Calculated properties

the reaction RuO3* → RuO2* + O* on Al-terminated RuAl(100)
functional: harmonic transition-state theory on r2SCAN+rVV10//rev-vdW-DF2
remark: the same calculation in rev-vdW-DF2 missed its lab check on barriers
log10 of the rate constant of the forward reaction in s⁻¹ at 200 °C: 9.9
log10 of the rate constant of the forward reaction in s⁻¹ at 300 °C: 10.5
log10 of the rate constant of the forward reaction in s⁻¹ at 400 °C: 10.9
log10(k_rev/s⁻¹) at 300 °C, per site at unit coverages: 0.3
base-10 logarithm of the reactive sticking coefficient at 300 °C: 0.0

an isolated pair of neutral Zn and Ge atoms, lowest electronic state found, relative to the separate atoms
functional: scalar-relativistic CCSD(T)
remark: not checked against measurements
pair interaction energy at an interatomic distance of 0.7 Å: 484.9 eV
pair interaction energy at an interatomic distance of 0.8 Å: 291.6 eV
pair interaction energy at an interatomic distance of 0.9 Å: 171.2 eV
pair interaction energy at an interatomic distance of 1 Å: 101.6 eV
pair interaction energy at an interatomic distance of 1.1 Å: 62.47 eV
pair interaction energy at an interatomic distance of 1.2 Å: 39.22 eV

amorphous Al2O3 capped with amorphous HfO2, O atom (bonded to 1 Al at 1.74 Å and 2 Hf at 2.07 to 2.12 Å; 2.3 Å from the defect's centre; 0.5 Å into the amorphous Al2O3 from the interface) at an O vacancy (charge 0; 1.9 Å into the amorphous Al2O3 from the interface) in a stack
functional: r2SCAN ΔSCF on HSE06 geometries
remark: atoms' shifts narrowly missed their lab check; one small model of the interface; the band offset between the layers probably has the wrong sign
O 1s XPS peak shift toward higher binding energy from the average position inside the amorphous HfO2 before the defect is introduced: 0.62 eV

β-Si3N4(0001) with 6.0 NH2 and 6.0 NH per nm², Cl atom (bonded to Si; one of 2 alike) of intact adsorbed SiCl2, coverage 0.67 per nm²
functional: r2SCAN ΔSCF on r2SCAN+rVV10 geometries
remark: not checked against measurements; at best metastable, as a reacted form is lower
Cl 2p3/2 CLS vs. Si-bonded Cl in gas-phase SiCl2: -3.47 eV
Cl 2p3/2 CLS in the initial-state approximation, relative to Cl bonded to Si in isolated SiCl2 molecules: -2.36 eV
final-state contribution to the Cl 2p3/2 core-level shift relative to Cl bonded to Si in gas-phase SiCl2: -1.11 eV

clean 2×1-reconstructed Si(001) surface with one Sn atom at the nearest like surface site to which the reaction site is not bonded, reaction GeH4(g) → GeH3* + H* (dissociative adsorption) at the two atoms of one dimer (bare Si and bare Si), lateral cell area of 2.36 nm²
functional: transition-state theory on HSE06-D3(BJ)//r2SCAN+rVV10
remark: r2SCAN+rVV10 missed its lab check on barriers
log10(rate/s⁻¹) per free site from the gas at 1 Torr, 400 °C: 3.6
log10(rate/s⁻¹) per free site from the gas at 1 Torr, 600 °C: 3.5
log10(rate/s⁻¹) per free site from the gas at 1 Torr, 800 °C: 3.5
log10(rate/s⁻¹) per free site from the gas at 1 Torr, 1000 °C: 3.5
log10 of the rate constant in s⁻¹ from the adsorbed state at 400 °C: 9.6
log10 of the rate constant in s⁻¹ from the adsorbed state at 600 °C: 10.2

bare Mo(110), reaction C2H5S* → C2H5* + S* at a full inhibitor layer of diethyl sulfide (bound by Et2S → C2H5S* + C2H5*; 2.6 per nm²), 1.54 nm² cell
functional: transition-state theory on r2SCAN+rVV10
remark: this method missed its lab check on layers' densities and losses; other bonds change too; the reference surface relaxed to a lower form
forward Arrhenius activation energy at 250 °C: 0.52 eV
decadic logarithm of the prefactor k_0 (in s⁻¹) for the forward step at 250 °C: 13.4
log10 of the forward rate coefficient in s⁻¹ at 250 °C: 8.4
base-10 logarithm of the per-site forward rate in s⁻¹ at 250 °C, assuming no reverse reaction: 8.4

a-SiO2 surface at a coverage of 4.1 OH/nm², band of the O-H stretch of hydrogen-bonded OH bonded to Si (one mode per cell) at the reacting site before the step O-H* + O-HfCl3* → (O)2HfCl2* + HCl (earlier: HfCl4 binds at O-H and loses Cl as HCl), A_cell = 1.5 nm²
functional: r2SCAN+rVV10
remark: such values missed their lab check in r2SCAN+rVV10; one small patch, and a learned potential made the glass; rough for a hydrogen-bonded group
band position with Morse anharmonic correction: 3293 cm⁻¹

the gas-phase dissociative ionization e⁻ + GeMe(OMe)3 → GeMe(OMe)2 + OCH3⁺ (rearranged) + 2 e⁻
functional: B2GP-PLYP-D3(BJ)//ωB97X-D3(BJ)
remark: not checked against measurements
thermochemical onset at 0 K: 11.18 eV

AlN (wurtzite), uniform switching path through layered-hexagonal, (0001) film, ε_biax = -1%
functional: r2SCAN+rVV10
remark: this method missed its lab check; real films switch at far lower fields
intrinsic E_c from the steepest slope of the path (forward): 44.6 MV/cm
backward intrinsic coercive field (maximum-slope estimate from the switching path): 45.0 MV/cm

fluorine-on-oxygen substitutional defect in amorphous indium-gallium-zinc oxide (In:Ga:Zn molar ratio of 2:2:1), relative to half a molecule each of F2 and O2, electron chemical potential at the CBM, O site originally bonded to In at 2.05, 2.13 and 2.16 Å
functional: HSE
remark: a learned potential made the glass; not checked against measurements; one site in one model
energy required to form the defect in charge state +1: -0.86 eV
energy required to form the defect in charge state -1: -0.29 eV

amorphous Ga2O3, Ga atom (neighbours O at 1.91, 1.94, 1.94, 2.00 and 2.08 Å; nearest metal Ga at 2.84 Å; 5.34 Å from the defect) at interstitial H (charge 0; as a hydroxyl; nearest metals Ga at 2.2 Å, Ga at 2.6 Å, Ga at 2.7 Å, Ga at 2.7 Å and Ga at 2.7 Å)
functional: HSE06 on r2SCAN geometries
remark: not checked against measurements; a learned potential made the glass; this method's Ga and In couplings were 30 to 70% too small in two measured radicals; the isotropic part lacks core polarization; this form is never the stable one in HSE06
Ga-69 isotropic HFCC: 76.6 MHz
smallest-magnitude principal component of the ⁶⁹Ga HFC tensor: 74.0 MHz
intermediate-magnitude principal component of the gallium-69 hyperfine interaction: 74.4 MHz
⁶⁹Ga hyperfine coupling A_zz (largest-magnitude principal value): 81.3 MHz

amorphous indium gallium zinc oxide with an atomic ratio of In:Ga:Zn = 3:2:1, O atom (bonded to 2 In and 1 Zn; 3.65 Å from the defect) at interstitial H (charge -1; as a hydroxyl; nearest metals In at 2.6 Å, In at 2.7 Å, In at 2.9 Å, In at 2.9 Å and Ga at 3.2 Å)
functional: r²SCAN
remark: such values missed their lab check; a learned potential made the glass; it may ionize in a larger cell; metals trap two of the electrons, and in HSE06 such forms are almost never as stable as charge +1; the sign means little, as η is near 1
¹⁷O quadrupolar coupling constant C_Q: -4.04 MHz
η_Q: 0.95